[PBEsol] Hf4Zr2AlAs2 (Amm2): electronic density of states near the Fermi level (within about 0.4 eV) = 0.437 states/eV per atom, arithmetic mean of the Voigt and Reuss shear moduli = 69.14 GPa, Hill-averaged Young's modulus = 176.9 GPa, highest Γ-point phonon frequency of the simulation cell = 433.6 cm⁻¹, formation energy referenced to the P-62m phases of Zr6AlAs2 and Hf6AlAs2 = 27.51 meV/atom, ν_VRH = 0.279
[SevenNet-l3i5 (machine-learned potential)] CaPd6In6 (C2/m), neutral Pd vacancy (site 1 of 2), 26-atom cell, from the pure elements: E_form = 1.24 eV
[optPBE-vdW] Y2VIr2Rh (C2/m): ΔHf = -0.83 eV atom⁻¹
[HSE06] BaYAgS2Se (Cmcm), Sb_Se, substituted fraction x = 1/6: calculated max. energy gap near EF = 1.362 eV, calculated energy separation between the highest filled and lowest empty states = 0.000 eV, M_tot per cell = 1 μB, maximum spin magnetic moment on a single atom = 0.264 μB
[PBEsol] Zr2TaGe6 (C222) (remark: without LO-TO splitting): top zone-centre optical mode = 258 cm⁻¹
[r²SCAN+SOC] Mg3Y3Zn2Al (P-62m), (10-10) face, d_slab = 13.1 Å: electronic density of states near the Fermi level (within about 0.2 eV) = 0.797 states/eV per atom
[PET-OMat-S (machine-learned potential)] SrIn6Ga2 (P4/mmm), neutral In_Sr, pure-element reservoirs, 36-atom supercell (remark: doubtful: it relaxed to a cell whose proportions differ from the given one's by over 8%): E_form = 1.89 eV
[r²SCAN+SOC] VMo2 (I4/mmm), neutral Vac_Mo, supercell size: 27 atoms, chemical potential limit: Mo-rich (remark: doubtful: it includes the strain energy of another functional's geometry): E_form = 4.12 eV
[r²SCAN] BaMg2Ag4Zn (R-3m), (11-20) face, d_slab = 11.5 Å: electronic density of states near the Fermi level (within about 0.2 eV) = 0.485 states/eV per atom
[OFR2] UH2O4 (Cmce), Pu_U, substituted fraction x = 1/8 (remark: doubtful: it includes the strain energy of another functional's geometry): ΔE_sub = 1.36 eV
[r²SCAN] CrRh (P4/mmm), Co_Rh, substituted fraction x = 1/16: a-axis lattice constant = 2.618 Å, length of lattice vector c = 3.645 Å, average of the 12 shortest interatomic distances from the doping site = 2.548 Å, relative change in volume per atom = -0.892 %
[HSEsol] ZrPtGe (Pnma), (001) face, d_slab = 3.8 Å: electronic density of states near the Fermi level (within about 0.2 eV) = 0.670 states/eV per atom